crystal & case & theory & remark & result \\
\hline
α-cristobalite SiO₂(101) slab with single (Q3) silanols at a coverage of 4.9 nm⁻² & surface O atom (bonded to Si; accepting an H bond from N, accepting 2 H bonds from O; level with the adsorbate-free surface's top heavy atom) beside reacted HNEt2 (turned into C4H12N (with H from the slab, with no bond to the surface)), surface concentration Γ = 0.61 nm⁻² & r2SCAN on r2SCAN+rVV10 geometries & other products may be lower & Bader effective charge of oxygen in the ground state -1.53 e; Bader charge on O in the core-hole state, including the charge of the hole -0.85 e \\
amorphous Al2O3 with 7.2 OH per nm² & O atom (bonded to H and C; donating an H bond to O) of intact adsorbed HCOOH, coverage 0.90 per nm² & r2SCAN on r2SCAN+rVV10 geometries & one small patch, and a learned potential made the glass; the surface is metastable, as it has a lower form; at best metastable, as a reacted form is lower; less sure, as electrons probably drifted into a level that the hole pulls down & Bader charge on O in the core-hole state, including the charge of the hole -0.71 e; Bader electrons gained by the adsorbate upon core-hole creation (overestimates the charge transfer) 0.16 \\
hydroxyl-covered monoclinic HfO₂(1̄11) with OH densities of 2.3 nm⁻² (terminal) and 2.3 nm⁻² (bridging) & O atom (bonded to Ru, and to Hf of the surface; one of 2 alike) of intact adsorbed RuO4, surface concentration Γ = 0.76 nm⁻² & r2SCAN on r2SCAN+rVV10 geometries & less sure, as electrons probably drifted into a level that the hole pulls down & Bader charge on O in the core-hole state, including the charge of the hole -0.60 e; Bader electrons gained by the adsorbate upon core-hole creation (overestimates the charge transfer) 0.48 \\